With AK13, we obtain for HfInNaF6 (space group P312, No. 149) (biaxial ε∥ = +1%, (10-10) plane) a direction-averaged hole mass mh (harmonic mean) of 2.329 mₑ.

Calculations on C6I6 (space group P21/c) with HSE06+D3 yield a theoretical energy gap of 2.13 eV.

With rVV10, we obtain for C6H18I2N2Pd (space group C2/m) a theoretical lowest direct band-gap energy E_dir of 1.421 eV.

Calculations on beta-tin monosulfide (space group Cmcm, No. 63) (biaxial ε∥ = +1%, (010) plane) with PBEsol yield a theoretical energy gap of 0.26 eV. As measured, unstrained SnS (herzenbergite, Pnma) has a band gap of 1.1 eV (indirect).

Calculations on Ni2RuMgC (space group P4/mmm, No. 123) with HSE06 yield a theoretical energy gap of 0.00 eV.

With TM, we obtain for FeMn (space group P4/mmm, No. 123) (remark: doubtful) a N(E) within ~0.2 eV of EF of 1.505 states/eV per atom, an average Fermi velocity of 3.133 10⁵ m/s and an energy per atom referenced to the CuPt-type structure of 26.80 meV atom⁻¹.

With r²SCAN, we obtain for CoRuMo (space group P63/mmc, No. 194) (+2.25% uniaxial strain parallel to [1-100]) a mean lateral strain ε_lat of -0.612 %.

Calculations on AgPd4 (space group R-3m, No. 166) (+2% uniaxial strain parallel to [11-20]) with EAM (force field) yield an average volume per atom of 15.2 Å³ per atom.

With PET-OMAD-S (machine-learned potential), we obtain for Pb8Cd2Se3STe6 (space group Pm, No. 6) a B0 of 27 GPa.

Calculations on InSc2YN4 (space group Cm, No. 8) with DD-r²SCANH yield a theoretical energy gap of 2.03 eV.

Calculations on BiIn2TiTe6 (space group Cm) with rev-vdW-DF2 yield a N(E) within ~0.2 eV of EF of 0.500 states/eV per atom.

With r²SCAN, we obtain for Cr3Nb3C2N4 (space group P3m1, No. 156) a cell parameter a of 3.059 angstrom, a lattice parameter c of 14.80 angstrom, a ρ of 7.126 g/cm³ and an average nearest-neighbour interatomic distance of 2.113 angstrom.